Simulation summary

optB86b-vdW gives Ta3ZrW2C3 [P3m1] a calculated energy gap of 0.00 eV. N12 gives monoclinic BaN3Cl [P21/m] a cell volume per atom of 19.2 Å3/atom. DFT-HSE06 gives rhombohedral BaRh2Sn [R-3m] (-0.75% uniaxial strain along [0001]) a cell volume per atom of 24.6 Å3/atom. DFT-r2SCAN predicts that Pb2TeCl2 [P-3m1] has a harmonic mean of the directional hole effective masses of 0.725 m_0. DFT-HSE06 gives SrMgAg2Si2 [P-3m1] a C33 of 86.75 GPa, a C44 of 27.24 GPa, an isotropic Poisson ratio (VRH) of 0.273, a speed of sound (longitudinal, polycrystalline) of 4.630 km/s, a polycrystalline shear wave velocity of 2.586 km/s and a θD from the mean sound velocity of 311.3 K. DFT-PBEsol predicts that rhombohedral W2CoIr3 [R-3m] (on the lattice of Nb2CoIr3) has a lowest zone-centre optic mode frequency (negative when imaginary) of -108.0 cm-1. MACE-MPA-0+D3(BJ) (machine-learned potential) gives orthorhombic PbCd3Se3Te [Pmm2] (+3% biaxial strain in the (010) plane) a cell volume per atom of 33.8 Å3/atom. DFT-PBEsol gives hexagonal ordered Ba0.25Ca0.75O [P63/mmc] a bulk modulus K of 95 GPa. SG4 gives CsRb2Bi [Fm-3m] a lowest zone-centre optic mode frequency (negative when imaginary) of 37.94 cm-1. HISS predicts that Na2HgSiTe4 [I-42m] has a lowest zone-centre optic mode frequency (negative when imaginary) of 30.81 cm-1. BEEF-vdW gives γ-titanium aluminide (-3% uniaxial strain along [001]) a cell volume per atom of 16.0 Å3/atom. DFT (LDA) gives tetragonal NbIr2 [I4/mmm] a cell volume per atom of 15.2 Å3/atom.